Computed values

DFT-HSE06 predicts that triclinic Cu2RhIrRe2S8 in P-1 has an E of 92 GPa, a modulus of rigidity of 35 GPa and a B0 of 76 GPa.